| compound | space group | case | theory | remark | substitutional energy [eV] |
|---|---|---|---|---|---|
| TaIrCoAl | R3m | Ge substituting for Al, 1 in 8 | hybrid DFT (HSE06) | doubtful: it includes the strain energy of another functional's geometry | 2.1 |
| tetragonal Co<sub>2</sub>ZrSi<sub>2</sub> (cobalt zirconium silicide) | I4/mmm, no. 139 | W incorporated on the Zr sublattice (WZr), 1 out of 5 | DFT (r2SCAN) | - | 3.5 |
| trigonal HfTaGaC (hafnium tantalum gallium carbide) | P-3m1, no. 164 | Ge incorporated on the Ga sublattice (GeGa), 1 out of 8 | DFT (r2SCAN) | - | 0.0 |
| MgO (magnesium oxide) | - | Ga incorporated on the Mg sublattice (GaMg), 1 out of 16 | DFT (PBEsol) | - | 4.5 |
| rhombohedral CNi<sub>3</sub> | - | Re incorporated on the Ni sublattice (ReNi), 1 out of 24 | MS-B86bl | doubtful: it includes the strain energy of another functional's geometry | 0.7 |
| rhombohedral Sc-Hf-Rh-Zn compound ScHf<sub>2</sub>Rh<sub>4</sub>Zn | R-3m, no. 166 | Hg incorporated on the Zn sublattice (HgZn), 1 out of 4 | rev-vdW-DF2 | doubtful: it includes the strain energy of another functional's geometry | 0.9 |
| gamma-MnP<sub>4</sub> | - | As incorporated on the P sublattice (AsP) (site 8 of 8), 1 out of 32 | PET-OMat-S (machine-learned potential) | - | 0.8 |
| rhombohedral Sr-Ir-Rh-Ga compound SrIrRh<sub>2</sub>Ga<sub>4</sub> | R-3m, no. 166 | Ba incorporated on the Sr sublattice (BaSr), 1 out of 4 | DFT (PBEsol) | - | 0.2 |
| orthorhombic Ag<sub>3</sub>PSe<sub>4</sub> | Pmn2<sub>1</sub>, no. 31 | Sb incorporated on the Se sublattice (SbSe) (site 1 of 3), 1 out of 16 | PET-OMat-S (machine-learned potential) | - | 1.1 |
| 2H-NbSe<sub>2</sub> | P6<sub>3</sub>/mmc, no. 194 | N incorporated on the Se sublattice (NSe), 1 out of 16 | MACE-MPA-0 (machine-learned potential) | doubtful: it includes the strain energy of another functional's geometry | 1.1 |
| LaAuS2 | Pnnm | Te substituting for S, 1 in 16 | rev-vdW-DF2 | doubtful: it includes the strain energy of another functional's geometry | 1.3 |
| cubic antiperovskite AlLa<sub>3</sub>N | - | Ge incorporated on the Al sublattice (GeAl), 1 out of 8 | DFT (PBEsol) | - | -0.9 |
| cubic Zn-Sn compound ZnSn<sub>2</sub> | Fm-3m, no. 225 | Hg incorporated on the Zn sublattice (HgZn), 1 out of 8 | DFT-LDA | - | 0.0 |
| orthorhombic TaV<sub>2</sub>Ge<sub>6</sub> (tantalum vanadium germanide) | C222, no. 21 | Hf incorporated on the vanadium sublattice (Hf<sub>V</sub>), 1 out of 8 | DFT (r2SCAN) | - | -0.8 |
| triclinic CuO<sub>4</sub>W | - | Y incorporated on the W sublattice (YW), 1 out of 4 | DFT (r2SCAN) | not the ground state | 1.6 |
| trigonal TaSi<sub>2</sub> (tantalum silicide) | P3<sub>2</sub>12, no. 153 | Ru incorporated on the Si sublattice (RuSi), 1 out of 18 | DFT (PBEsol) | - | 1.8 |
| orthorhombic La-Pt-Zn compound La<sub>2</sub>Pt<sub>5</sub>Zn<sub>5</sub> | Pmmm, no. 47 | Fe incorporated on the Pt sublattice (FePt) (next to 6 Zn), 1 out of 10 | hybrid DFT (HSE06) | - | 1.8 |
| B2 RuAl | Pm-3m | Bi substituting for Ru, 1 in 16 | DFT (PBEsol) | - | 2.5 |
| ScGeSb3Te7 | P3m1 | Bi substituting for Te (site 6 of 7), 1 in 28 | rVV10 | - | 0.9 |
| Ca2Al2Se5 | P-3m1 | Zn substituting for Al, 1 in 8 | PBEsol+D3(BJ) | doubtful: it includes the strain energy of another functional's geometry | 1.1 |
| hexagonal Pt<sub>3</sub>Zr | - | Ta incorporated on the Zr sublattice (TaZr) (site 2 of 2), 1 out of 8 | DFT (PBEsol) | - | 1.7 |
| monoclinic AsGa<sub>2</sub>P | Pm, no. 6 | Se incorporated on the P sublattice (SeP) (site 1 of 4), 1 out of 8 | PET-OMat-S (machine-learned potential) | - | 0.0 |
| FeIr2Pt | I-4m2 | Co substituting for Fe, 1 in 8 | r2SCAN+rVV10 | doubtful: it includes the strain energy of another functional's geometry | 0.5 |
| hexagonal La-Ni-Al compound LaNi<sub>2</sub>Al<sub>3</sub> | P6/mmm, no. 191 | Sr incorporated on the La sublattice (SrLa), 1 out of 9 | DFT-LDA | doubtful: it includes the strain energy of another functional's geometry | 1.1 |
| hexagonal Mg-Ga compound Mg<sub>2</sub>Ga | P-62m, no. 189 | Sn incorporated on the Mg sublattice (SnMg) (13-fold site), 1 out of 18 | TM | doubtful: it includes the strain energy of another functional's geometry | 0.2 |
| LaCu3O4 | Pm-3n | Ag substituting for Cu, 1 in 12 | MS0 | doubtful: it includes the strain energy of another functional's geometry | 0.5 |
| monoclinic MgCd<sub>2</sub>HgTe<sub>4</sub> (magnesium cadmium mercury telluride) | Pm, no. 6 | Ag incorporated on the Mg sublattice (AgMg), 1 out of 4 | optB88-vdW | doubtful: it includes the strain energy of another functional's geometry | 2.3 |
| triclinic Cu<sub>2</sub>HfSe<sub>3</sub> (copper hafnium selenide) | P-1, no. 2 | P incorporated on the Se sublattice (PSe) (next to 3 Cu and 3 Hf), 1 out of 12 | MS-B86bl | doubtful: it includes the strain energy of another functional's geometry | 0.9 |
| trigonal C<sub>2</sub>Si<sub>3</sub>Sn | P3m1, no. 156 | P incorporated on the C sublattice (PC) (site 2 of 4), 1 out of 12 | DFT (r2SCAN) | - | -1.2 |
| orthorhombic Sr<sub>2</sub>CaWN<sub>4</sub> (strontium calcium tungsten nitride) | Pmn2<sub>1</sub>, no. 31 | Ta incorporated on the W sublattice (TaW), 1 out of 4 | hybrid DFT (HSE06) | - | 0.7 |
| Cd2GeAs4 | Pnma | Pb substituting for Ge, 1 in 4 | DFT (r2SCAN) | - | 0.6 |
| triclinic B<sub>5</sub>GaP<sub>6</sub> | P1, no. 1 | Ge incorporated on the B sublattice (GeB) (site 3 of 5), 1 out of 10 | hybrid DFT (HSE06) | - | 2.5 |